Simulation summary

r²SCAN gives neutral In on the Ag site in Sn2In2Ag in No. 107 (25-atom cell) a mean outward NN displacement Δr around the defect of 0.076 Å and a maximum host-atom displacement of 0.180 Å. HSE06 predicts that the In2PdLa(001) surface in No. 63 (18.7 Å film) has an electron work function of 3.88 eV.